Simulation summary

* initially bare TiN(100), after replacing 11.2 N per nm² by O, reaction N(surface) + H2O(g) + 1/2 H2(g) → O(surface) + NH3(g), 0.71 nm² cell: rev-vdW-DF2//r²SCAN+rVV10 (remark: not checked against measurements; the slab may be too thin) mean energy change of the reaction on going from zero to this coverage -0.15 eV, coverage-averaged reaction energy, 8.4 nm⁻² → this coverage 0.21 eV
* reaction MoCp2Cl2* + O* → Mo(cyclo[CCHCHCHCH])CpCl2* + OH* on Mo(110): harmonic transition-state theory on RPBE//rev-vdW-DF2 (remark: the path may rise further; the barrier may be far too high, as the path may not begin at the reactant's lowest pose; only an estimate, as no saddle converged; further bonds break past the saddle) log10 of the forward reaction rate per site in s⁻¹ at unit coverages and 200 °C 7.1, log10 of the forward reaction rate per site in s⁻¹ at unit coverages and 300 °C 8.0, log10 of the forward reaction rate per site in s⁻¹ at unit coverages and 400 °C 8.7, log10 of the reverse rate constant in s⁻¹ at 300 °C, per site at unit coverages -9.1
* one Sc atom on suspended single-layer 1H-WSe$_2$ containing one W vacancy: HSE06+rVV10 on r²SCAN+rVV10 geometries (remark: the same calculation in r2SCAN+rVV10 missed its lab check) binding strength at the deepest site, measured from the isolated atom (positive if bound) 10.64 eV, saddle-point energy for permeation relative to the free atom -5.74 eV, relative energy of the deepest site (zero: adatom on pristine sheet) -9.46 eV, transition-state energy for passing through the sheet, relative to an adatom on the pristine sheet -4.56 eV
* gaseous GaH3(thf), name: trihydrido(tetrahydrofuran)gallium: PBE0-D3(BJ)//ωB97X-D3(BJ) (remark: not checked against measurements; the ion is at best metastable; a dipole-bound anion wouldn't show in this basis) AEA to a weakly bound anionic complex of fragments -0.04 eV
* amorphous Al$_2$O$_3$ with 7.2 OH/nm², reaction nPrCOOH → C4H7O2* + H* (by O-H scission; nPrCOOH = butanoic acid), lateral cell area 1.11 nm², under 10 Pa of gas: transition-state theory on ωB97M-V//r²SCAN+rVV10 (remark: r2SCAN+rVV10 missed its lab check on sticking probabilities; one patch of a glass that a learned potential made; the slab has a lower form; with estimated vibrations) log10 of the surface reaction rate constant relative to the adsorbed state, k in s⁻¹, T = 250 °C 10.2
* Al$_{0.83}$Sc$_{0.17}$N:La (2.08 cat%), layered hexagonal structure with the layers fixed flat, zero external stress, random alloy modelled by one Al$_{39}$Sc$_8$LaN$_{48}$ SQS: HSE06 on r²SCAN+rVV10 geometries (remark: this method missed its lab check) theoretical bandgap energy (counting any defect levels) 3.42 eV
* ruthenium (P6$_3$/mmc), interstitial N-N pair, pair at 2.59 Å in a cell of 96 lattice sites, bridged by 2 host atoms, 6 Ru in the first shell of each N: r2SCAN (remark: not checked against measurements) binding energy E$_b$ (positive values indicate an attractive interaction) -0.301 eV
* the gas-phase dissociation Co(SiCl3)(CO)3⁺ → Co(SiCl3)(CO)2 + CO⁺: ωB97M-V//ωB97X-D3(BJ) (remark: not checked against measurements; the double hybrid and the other functionals disagree; a ground state's spin is unsure) dissociation energy D_0 7.98 eV
* AlN:Gd (33.3 cat%), layered hexagonal structure with the layers fixed flat, epitaxially strained to the (0001) plane of the wurtzite phase at 0% biaxial strain, single Al$_{32}$Gd$_{16}$N$_{48}$ SQS: r²SCAN+rVV10 volume per cation 24.76 Å³, c/a 1.521, (σ$_{xx}$ + σ$_{yy}$)/2 with z along the plane normal, tensile positive -16.1 GPa
* aqueous [SiF2(OH)3]⁻, trigonal bipyramidal, singlet: ωB97M-V/SMD//B3LYP-D4 with no outer waters q$_{IAO}$(Si) 1.95 e, IAO charge per coordinated F (avg.) -0.67 e, average IAO charge per hydroxide ligand -0.54 e, IAO charge on the most positive H 0.401 e
* low-density non-crystalline InGaZnO$_4$ (mass density 4.75 g/cm³), In atom (bonded to 5 O; 3.15 Å from the defect) at interstitial H (charge -1; as a hydroxyl; nearest metals Ga at 2.5 Å, Zn at 2.7 Å, In at 2.8 Å, In at 3.1 Å and In at 3.1 Å): LAK on r²SCAN geometries (remark: such values missed their lab check, which had only other elements; a learned potential made the glass; metals trap two of the electrons, and in HSE06 such forms are almost never as stable as charge +1; includes a lasting rearrangement of the glass) ¹¹⁵In quadrupolar coupling constant C_Q 294 MHz
* magnesium oxide (Fm$\bar{3}$m), Sc incorporated on the Mg sublattice, lowest-energy structure taken separately for each charge: HSE06 (remark: not checked against measurements) relaxation volume in charge state 0 6.3 Å³